## Cu2TiBr6 [C2/m]
HSE results
calculated band gap: 1.80 eV

## Lu4Sn3O12 [P-1]
r²SCAN results
calculated least direct gap: 3.26 eV